First-principles data

[DFT (PBEsol)] CuPt-ordered GaAs0.5Sb0.5, (11-20) surface, 6.2-Å-thick slab: mean nearest-neighbor separation = 2.507 Å, z_max − z_min of the slab's atomic positions = 4.874 Å, minimum interatomic distance = 2.443 Å